Calculated properties

cassiterite (SnO₂), Sn vacancy, net spin 1 μB at charge -1 and 2 μB at charge -2, in a metastable form at charge -1
functional: HISS
remark: may be a broken-symmetry spin state; one charge is never the lowest (negative U); such values missed their lab check
luminescence band width at 0 K for capture of a hole by the defect with charge -2: 0.55 eV

ordered Hf₀.₅Zr₀.₅O₂ in Pc, Ge atom occupying a Hf lattice site, net spin 1 μB at charge -1 and 0 μB at charge -2
functional: HSE06
remark: one charge is never the lowest (negative U); the host also self-traps holes; such values missed their lab check
luminescence band width at 0 K for capture of a hole by the defect with charge -2: 0.58 eV

α-Al₂O₃ in R3̄c, complex of a H interstitial and a F atom occupying an O lattice site, net spin 1 μB at charge +3 and 0 μB at charge +2, in a metastable form at charge +3
functional: HISS
remark: the pair isn't bound at some charges; such values missed their lab check
spectral width of the emission at T = 0 K (e⁻ capture, initial q = +3): 0.83 eV

c-Si, complex of a Ni interstitial and Bi at a substitutional site, net spin 0 μB at charge +1 and 1 μB at charge 0
functional: DD-r2SCAN
remark: the pair isn't bound at some charges; such values missed their lab check
spectral width of the emission at T = 0 K (e⁻ capture, initial q = +1): 0.05 eV
luminescence band width at 0 K for capture of a hole by the defect with charge 0: 0.06 eV

wurtzite AlN in P6₃mc, complex of the N vacancy and a Ca atom occupying an Al lattice site, net spin 1 μB at charge +1 and 0 μB at charge 0
functional: DD-r2SCAN
remark: such values missed their lab check
spectral width of the emission at T = 0 K (e⁻ capture, initial q = +1): 0.50 eV
luminescence band width at 0 K for capture of a hole by the defect with charge 0: 0.52 eV

beta-Ga₂O₃, complex of the Ga vacancy and a N atom occupying an O lattice site, on the Ga site with 4 O neighbours at a mean 1.84 Å and the O site with 3 Ga neighbours at a mean 1.87 Å, net spin 1 μB at charge -1 and 0 μB at charge -2, in a metastable form at charge -1
functional: HSE06
remark: one charge is never the lowest (negative U); the host also self-traps holes; such values missed their lab check
luminescence band width at 0 K for capture of a hole by the defect with charge -2: 0.49 eV

wurtzite ZnO in P6₃mc, Tc atom occupying a Zn lattice site, net spin 2 μB at charge +3 and 1 μB at charge +2
functional: DD-r2SCAN
remark: the spin is unsure; such values missed their lab check
spectral width of the emission at T = 0 K (e⁻ capture, initial q = +3): 0.48 eV
luminescence band width at 0 K for capture of a hole by the defect with charge +2: 0.45 eV

alpha-quartz SiO₂, complex of a Na interstitial and a Ge atom occupying a Si lattice site, net spin 1 μB at charge 0 and 0 μB at charge -1, in a metastable form at charge 0
functional: DD-r2SCAN
remark: it has rearranged away from the named sites; one charge is never the lowest (negative U); such values missed their lab check
spectral width of the emission at T = 0 K (e⁻ capture, initial q = 0): 0.67 eV
luminescence band width at 0 K for capture of a hole by the defect with charge -1: 0.63 eV

cubic ZnSe, Cu atom occupying a Zn lattice site, net spin 1 μB at charge 0 and 0 μB at charge -1
functional: DD-r2SCAN
remark: such values missed their lab check
spectral width of the emission at T = 0 K (e⁻ capture, initial q = 0): 0.15 eV
luminescence band width at 0 K for capture of a hole by the defect with charge -1: 0.14 eV

rutile GeO₂ in P4₂/mnm, W atom occupying a Ge lattice site, net spin 1 μB at charge +1 and 2 μB at charge 0
functional: HSE06
remark: such values missed their lab check
luminescence band width at 0 K for capture of a hole by the defect with charge 0: 0.63 eV

HfSiO₄ in I4₁/amd, Ge atom occupying a Hf lattice site, net spin 0 μB at charge 0 and 1 μB at charge -1
functional: HISS
remark: one charge is never the lowest (negative U); such values missed their lab check
spectral width of the emission at T = 0 K (e⁻ capture, initial q = 0): 0.71 eV
luminescence band width at 0 K for capture of a hole by the defect with charge -1: 0.59 eV

monoclinic ZrO₂, La atom occupying a Zr lattice site, net spin 1 μB at charge 0 and 0 μB at charge -1
functional: HISS
remark: the same atoms are lower as another defect; such values missed their lab check
spectral width of the emission at T = 0 K (e⁻ capture, initial q = 0): 0.70 eV

zinc-blende BAs, H interstitial, net spin 0 μB at charge +1 and 1 μB at charge 0
functional: r2SCAN
remark: such values missed their lab check
spectral width of the emission at T = 0 K (e⁻ capture, initial q = +1): 0.20 eV

4H-SiC, complex of the C vacancy and a P atom occupying a Si lattice site, on the quasi-cubic site of C and the quasi-cubic site of Si, net spin 0 μB at charge +1 and 1 μB at charge 0, in a metastable form at charge +1
functional: r2SCAN
remark: such values missed their lab check
luminescence band width at 0 K for capture of a hole by the defect with charge 0: 0.36 eV

zinc-blende GaAs in F4̄3m, complex of the As vacancy and a Sn atom occupying a Ga lattice site, net spin 0 μB at charge 0 and 1 μB at charge -1
functional: DD-r2SCAN
remark: the same atoms are lower as another defect; such values missed their lab check
luminescence band width at 0 K for capture of a hole by the defect with charge -1: 0.11 eV

zinc-blende GaSb in F4̄3m, Sb antisite on the Ga site, net spin 1 μB at charge +1 and 0 μB at charge 0
functional: DD-r2SCAN
remark: such values missed their lab check
luminescence band width at 0 K for capture of a hole by the defect with charge 0: 0.06 eV